hexagonal MoPt3Ni3 [P6_3/m] | EAM (force field) | K_0: 184 GPa
tetragonal MnCo5Zn2 [I4/mmm] | r2SCAN meta-GGA | K_0: 159 GPa
orthorhombic Be2Zn3SSe4 [Imm2] | PET-OMat-S (machine-learned potential) | K_0: 65 GPa
orthorhombic TiZrCoSi2 [F222] | r2SCAN meta-GGA | K_0: 150 GPa
trigonal Bi2STeCl2 [P3m1] | PET-OMat-S+D3(BJ) (machine-learned potential) | K_0: 23 GPa
Hf2PdNi3Al2 [P3m1] | DFT (PBEsol) | K_0: 168 GPa
rhombohedral YNi2Ga [R-3m] | DFT (PBEsol) | K_0: 102 GPa
Sr5CaO6 [C2/m] | DFT (PBEsol) | K_0: 96 GPa
Sn3Se2S4 [P-1] | PET-OMat-S+D3(BJ) (machine-learned potential) | K_0: 37 GPa
SrFeCoSi2 [I-4m2] | r2SCAN meta-GGA | K_0: 79 GPa
orthorhombic ordered W0.2Mo0.8Ge2 [Fmmm] | DFT (PBEsol) | K_0: 183 GPa
Sr2MoWO6 [C2/m] | PET-OMat-S (machine-learned potential) | K_0: 151 GPa
TlCdSbCl6 [P312] | PET-OMat-S (machine-learned potential) | K_0: 15 GPa
monoclinic Ba2Sr3CaO6 [C2] | rigid-ion Morse (force field) | K_0: 72 GPa
Cs2MgSnS4 [I-42m] | MACE-MPA-0 (machine-learned potential) | K_0: 18 GPa
tetragonal Sc2AgGa2 [P4/mbm] | DFT (PBEsol) | K_0: 92 GPa